Computed values

WC predicts that cubic CaPb3 [Pm-3m, #221] (remark: doubtful: it includes the strain energy of another functional's geometry) has an energy of mixing from Ca and Pb in the Fm-3m structure of -368.3 meV/atom. PBE gives tetragonal CaPb [P4/mmm, #123] (remark: doubtful: the cell and its end members may not have kept one structure) an energy of mixing from Ca and Pb in the Fm-3m structure of -534.0 meV/atom.